RPBE gives the tetragonal MoB (112) surface a ΔE_O (RPBE) of -0.77 eV.